PBEsol predicts that the La_Au^0 defect (site 2 of 3) in Au6La (C2/c) (simulation box of 28 atoms) has a DOS within ~0.4 eV of EF of 0.384 states/eV per atom.

r²SCAN gives Ti3Sn (Cmcm) a V/N of 17.8 A^3/atom.

r²SCAN predicts that the Na_Ca defect in antiperovskite Ca3NTl (on 1 of 24 sublattice sites) has an a of 4.915 Å, a mean distance between the dopant and its 2 nearest neighbours of 2.617 Å and a volume change per atom of -0.070 %.

HSE06 gives a neutral Au interstitial in LaAu9Zn3 (P-1) (26-atom cell) a DOS within ~0.4 eV of EF of 0.282 states/eV per atom.

HSE12s gives Cu2GaInS4 (I-42m) a theoretical widest band gap in the vicinity of the Fermi level of 1.675 eV and a theoretical E_gap (HOMO-LUMO) of 1.675 eV.

HLE16 gives Ca2FeO6Pb (P2_1/c) (remark: not the ground state) a largest atomic spin magnetic moment of 3.470 μB.

SG4 gives S3SnSr2(001) surface (C2/c) (film thickness 4.0 Å) an E_vac − E_CBM of 2.66 eV.

MS-B86bl gives the (101) surface of Y5Sn3 (I4/mcm) (13.5 Å film) an electron work function of 3.18 eV.

BLYP predicts that a (001)-cut slab of CsNaS2Zn (about 8 Å thick, orientation given in the ordered crystal's axes, with tellurium in place of the outermost sulfur) has an ionisation energy of 4.30 eV.

r²SCAN predicts that Fe4Ni5Rh4 (P-1) has a DOS within ~0.4 eV of EF of 0.680 states/eV per atom, a spin polarization P close to the Fermi level of -35.57 % and a largest atomic spin magnetic moment of 3.252 μB.

LDA gives the V_Ga^0 defect (6-fold site) in Ba4Ga2O (P2_1/m) (simulation box of 28 atoms) a DOS within ~0.4 eV of EF of 0.738 states/eV per atom.

WC gives an isolated sheet of MoReS4 (Pc) (2L) a DOS within ~0.2 eV of EF of 0.579 states/eV per atom.

r²SCAN gives the (10-10) surface of Mg2Pd3Sb (P-3m1) (7.8 Å film) a DOS within ~0.2 eV of EF of 0.374 states/eV per atom.

SevenNet-0 (machine-learned potential) gives a neutral Ga interstitial in NaBaGaF6 (P312) (27-atom cell, from the pure elements) a formation enthalpy of 1.66 eV.

HSE06 predicts that As2BaIrNi (I-4m2) has a theoretical VBM–CBM gap of 0.00 eV.

r²SCAN+rVV10 predicts that the Fe_Cd defect in alpha-cadmium diphosphide (12.5% Fe doping) has a theoretical widest band gap in the vicinity of the Fermi level of 0.672 eV and a theoretical E_gap (HOMO-LUMO) of 0.672 eV. Experiment gives undoped CdP2 (phase not stated) a band gap of 1.93 eV (approximate).